First-principles data

With AM05, we obtain for Pb3Ti2SnO9 (space group Cm) (-4.5% uniaxial strain along [001]) a hole effective mass mh* harmonically averaged over directions of 0.610 m_0.
Calculations on Ni2In-type MnFeGe (space group P63/mmc) (+1% uniaxial strain along [1-100]) with BEEF-vdW yield a calculated bandgap of 0.00 eV.
Calculations on KNaPuCl6 (space group Cm) with MGGAC yield a net magnetization of 0.44 Bohr magnetons per atom.
With PET-OMat-S+D3(BJ) (machine-learned potential), we obtain for BeCuGaSe3 (space group Cc) a cell volume per atom of 19.9 Å3/atom.
With PBEsol, we obtain for Ba3SrRh2O9 (space group P-3m1) (3 GPa) a cell volume per atom of 14.8 Å3/atom.
Calculations on ZnSnO2 (space group Pmmn) with WC yield a calculated smallest valence-to-conduction band gap at the same k-point of 0.976 eV.
Calculations on Na4MgSi2Se6 (space group C2) (-3% [100] uniaxial strain, lateral dimensions fixed) with HSE06 (remark: doubtful) yield a hole effective mass mh* harmonically averaged over directions of 1.323 m_0.
Calculations on Ti2MoGe2Si4 (space group C222) with LAK yield a density of states N(E) averaged over approximately EF ± 0.2 eV of 0.277 states/eV per atom.
Calculations on C2H3AuClN (space group P21/m) with rev-vdW-DF2 yield a median ħω of optical transitions of 7.707 eV.
With PBEsol, we obtain for BaCuSeF (space group P4/nmm) (remark: without LO-TO splitting) a top zone-centre optical mode of 272 cm^-1.
Calculations on Gd2CoAl4Pb2 (space group I4/mmm) with MACE-MPA-0 (machine-learned potential) yield a softest optical mode frequency at q = 0 (negative if unstable) of 45.50 cm^-1.
With PBEsol, we obtain for Ge6SiC (space group P3m1) a cell volume per atom of 19.6 Å3/atom.